Computed values

When EtI adsorbed on amorphous SiO2 with 2.1 OSiMe3 and 2.1 OH per nm² (coverage 0.69 per nm², intact) is calculated with HSE06-D3//r2SCAN+rVV10 (remark: not checked against measurements; distant slab atoms move, so it may depend on the cell's size; one small patch, and a learned potential made the glass; the surface is metastable, as it has a lower form), the adsorption energy, negative when adsorption is favourable is -0.57 eV.
We ran HSE06+D3(BJ)//r2SCAN+rVV10 on one Ir atom adsorbed on clean p(2×2)-reconstructed Ge(100) with asymmetric dimers (including any reaction with the surface) (remark: the same calculation in r2SCAN+rVV10 missed its lab check; it reacts with the surface, and a lower structure may well be missing) and found that its −E_ads, relative to the free atom (positive for stable adsorption) is 5.19 eV.
We ran HSE06 on r2SCAN+rVV10 geometries on antipolar Pbca-Hf0.5Zr0.5O2 with 6.25% of the host cations replaced by cerium (clamped to the polar phase's (111) plane at +1% biaxial strain, in its own lowest orientation, one quasi-random Hf15Zr15Ce2O64 cell) (remark: not checked against measurements) and found that its calculated band gap (counting any defect levels) is 4.01 eV.
We ran ωB97X-D3(BJ) on the oxidative addition of HCl to Ir(acac)(CO)2 to form IrH(acac)Cl(CO)2 in the gas phase (acac: acetylacetonate) and found that its entropy of activation at 298 K and 1 bar (singlet pathway, from separated reactants) is -136.3 J/(mol K) and its ZPE(TS) − ΣZPE(isolated reactants) for the singlet path is 0.7 kJ/mol.
We ran RPBE//rev-vdW-DF2 on CH3F* dissociation to CH3* + F* on the NiAl(110) surface exposing both Al and Ni (remark: not checked against measurements) and found that its reaction energy E_rxn, non-interacting separate adsorbates is -0.82 eV.
We ran rev-vdW-DF2 on solid Sn(C6H12NS2)2(C4H9)2 (C6H12NS2 has SMILES CCCCN(C)C(=S)[S-], C4H9 has SMILES [CH2-]CCC) (molecular crystal, space group C2/c, 2 formula units per primitive cell) (remark: this method missed its lab check on differences between like compounds) and found that its Δ_subE_ZPE is -3.8 kJ/mol.
When C on Si's site next to a vacancy of Si in 4H-SiC [P63mc] (4H polytype, charge -1, spin 3/2, on the hexagonal site of Si and the quasi-cubic site of Si, about Cs symmetry, nucleus: Si with 4 C at 1.84 to 1.93 Å, 3.52 Å from the atom with the most spin, mean of 2 alike) is calculated with r2SCAN on HSE06 geometries, the spin-up minus spin-down electron count in the atom's Voronoi cell is 0.010 electrons.
When an isolated neutral Ar–Br atom pair (lowest electronic state found, head-on collision, by centre-of-mass energy) is calculated with scalar-relativistic ωB97M-V (remark: not checked against measurements), the internuclear separation at closest approach for E = 1 eV is 2.330 Å, the internuclear separation at closest approach for E = 3 eV is 2.039 Å, the internuclear separation at closest approach for E = 10 eV is 1.694 Å, the internuclear separation at closest approach for E = 30 eV is 1.365 Å, the internuclear separation at closest approach for E = 100 eV is 1.056 Å and the internuclear separation at closest approach for E = 300 eV is 0.780 Å.
We ran r2SCAN+rVV10//rev-vdW-DF2 on the reaction CH2CH* → CH2C* + H* on Al/Co-terminated CoAl(110) (remark: the same calculation in rev-vdW-DF2 missed its lab check; the slab's lower magnetic state isn't used) and found that its E_a from the adsorbed reactant is 0.38 eV.
We ran r2SCAN+rVV10 on the reaction RuO4 → RuO3* + O* at a full inhibitor layer of benzenethiol (bound by PhSH → C6H5* + S* + ½ H2; 1.9 per nm²) on bare Ru(0001) surface (1.57 nm² cell) and found that its d_short(Ru-O) of the reacting pairs at the TS is 2.02 Å, its d_long(Ru-O) of the reacting pairs at the TS is 2.44 Å and its saddle-point distance d_TS between the reacting Ru atoms is 2.70 Å.
We ran RPBE//r2SCAN+rVV10 on the reaction O-H* + O-SiH2(NEt2)* → (O)2SiH2* + HNEt2 (later ligand exchange; following O-H* + SiH2(NEt2)2 → O-SiH2(NEt2)* + HNEt2; the grafted Si is bonded to one O of the surface) on hydroxylated α-Al2O3(0001), with 15.3 bridging OH per nm² (1.37 nm² cell) (remark: r2SCAN+rVV10 missed its lab check on barriers; a higher saddle may lie on the way) and found that its barrier height is 1.02 eV and its reverse reaction barrier relative to the adsorbed product state is 0.42 eV.
We ran ωB97X-D3(BJ) on the transition state of the gas-phase reaction Al(CH3)3 + Si(OH)3(Si(OH)3) → Al(Si(OH)3)(CH3)2 + Si(OH)3(CH3) (singlet path, step 2 of 2; second reactant: a molecular model of an oxygen vacancy, which is an Si-Si bond; surface modeled: silica) (remark: another of the model's groups binds in the highest saddle, which may lie too low) and found that its interatomic distance R(Al-C) for the bond cleaved during the reaction is 4.76 Å, its Al-C MBO (bond broken on reaction) is 0.00, its bond length d_Si–Si of the cleaving bond is 2.49 Å, its Mayer bond index of the scissile Si–Si bond is 0.82, its d(Al–Si) for the bond formed by the reaction is 3.21 Å and its Mayer bond order of the Al–Si bond formed in the reaction is 0.04.
We ran ωB97M-V/SMD//B3LYP-D4 on the intermediate in the aqueous cleavage of the Si-O bond of Si(C2H5)(OH)2-OSiH3 (a cluster model of a low-k film or a silane's monolayer) by HF2⁻ (3 further explicit waters, etchant at 1 mol/L, associative path; at this point: adduct) and found that its bond order (Wiberg) of the Si–O linkage to the departing fragment is 0.57, its IAO atomic charge at the Si centre is 1.79 e, its leaving O atom charge (IAO) is -1.04 e and its Wiberg bond order of the new Si–F bond is 0.40.
When polar orthorhombic (Pca21) Hf0.5Zr0.5O2 with Mg on 3.12% of the cation sites and compensating vacancies on 1.56% of the O sites ((001) film at 0% biaxial strain, one quasi-random Zr16Hf15MgO63 cell) is calculated with r2SCAN+rVV10 (remark: not checked against measurements), the lattice constant a is 5.241 Å, the cell parameter b is 5.038 Å and the unit-cell parameter c is 5.075 Å.
We ran r2SCAN+rVV10 on the reaction Ge-H* + HfCl4 → Ge-HfCl3* + HCl on Si0.5Ge0.5(100)-(2×1):H (1 H per dimer atom) (1.22 nm² cell) (remark: one random arrangement of the alloy) and found that its H–Cl separation at the saddle point for the bond that forms is 1.39 Å, its Hf–Ge separation at the saddle point for the bond that forms is 2.77 Å, its d_TS(Ge–H) of the bond cleaved in the reaction is 2.13 Å and its lower limit of the transition-state imaginary frequency is 226 1/cm.
When N at an interstitial site in carbon [Fd-3m] (charge -1, no free-carrier scattering, 1e20 defects/cm³, 300 K, relaxation-time approximation) is calculated with r2SCAN + T-matrix and Boltzmann transport (remark: this method missed its lab check on dopants that give free carriers), the cut-off frequency below which phonon modes account for 50% of the lattice heat conduction is 6.3 THz and the MFP below which phonons contribute 50% of the lattice thermal conductivity is 1400 nm.
We ran r2SCAN-D4//ωB97X-D3(BJ) on the gas-phase bond cleavage of CHF=CH giving C2H2 + F (parent molecule: 2-fluorovinyl radical) (remark: not checked against measurements) and found that its energy required to break the bond at T = 0 K is 2.30 eV.
When an O atom (bonded to 1 In, 2 Ga and 1 Zn; 3.99 Å from the defect) at interstitial H (charge +1; as a hydroxyl; nearest metals Zn at 2.4 Å, In at 2.5 Å, In at 2.8 Å, Ga at 2.9 Å and Zn at 2.9 Å) in In-Ga-Zn oxide (amorphous, 1:3:2 metal atomic ratio) is calculated with LAK on r2SCAN geometries (remark: such values missed their lab check; a learned potential made the glass), the ¹⁷O C_Q is -2.15 MHz.
When an ordered monolayer of the carboxylic acid C3H6O2 (R-COOH → RCOO* + ½ H2, R = ethyl) on pristine Co(0001) (3.81 molecules per nm², 1 per cell) is calculated with rev-vdW-DF2 (remark: not checked against measurements), the per-molecule reaction energy ΔE_r (from the uncoated surface and gaseous reactant, ΔE_r < 0 favorable) is -1.13 eV, the reaction energy per unit area relative to the uncoated surface and gas-phase molecules (negative = favorable) is -4.3 eV/nm² and the bare-substrate work function is 5.23 eV.
When the gas-phase reaction CoCp(CO)(CNMe) → CoCp(CNMe) + CO (CNMe: methyl isocyanide) is calculated with PBE0-D3(BJ), the d_reactant(Co-C), leaving ligand is 1.712 Å, the total Wiberg-Mayer bond order to the leaving ligand is 1.03, the relaxed force constant (1/compliance constant) of the scissile bond is 367 N/m, the q_Bader(leaving ligand) in the reactant is -0.24 e and the D_e to unrelaxed fragments is 165 kJ/mol.
We ran HSE06 hybrid DFT on C at an interstitial site in monoclinic hafnium oxide [P2_1/c] (net spin 0 μB at charge +2 and 1 μB at charge +1) and found that its (2+/+) CTL above the VBM is 3.57 eV and its (2+/+) CTL below the CBM is 2.15 eV.
When a C atom (bonded to H and 2 C; C-C 1.36 to 1.47 Å; one of 2 alike) of intact adsorbed MgCp2 on Ir(111) with a quarter monolayer of O adsorbed at fcc hollows in a (2×2) pattern (coverage 0.98 per nm²) is calculated with PBEsol ΔSCF on r2SCAN+rVV10 geometries (remark: not checked against measurements; partly dissociated, with a bond stretched by over 18%), the core-level C 1s binding-energy shift (relative to C bonded to H, 2 C and Mg in gaseous MgCp2, after adding the adsorbate-free surface's work function) is -0.80 eV.
When Al6Re [Cmcm] is calculated with RPBE + defect scattering theory (remark: not checked against measurements; this defect holds the excess only above a site fraction of about 9e-05 at 400 °C; only the initial slope, as a whole at.% may add far less; may not be converged with the cell's size), the ρ_0 per at.% excess Al (dilute limit, Al_Re antisites) is 162 uOhm cm.
We ran HSE06 on r2SCAN geometries on an O atom (bonded to 3 In at 2.05 to 2.13 Å) in a-InGaZnO4 at a low density of 5.53 g/cm³ (defect-free, quenched sample 3) (remark: such values missed their lab check; a learned potential made the glass) and found that its ¹⁷O C_Q is 3.35 MHz.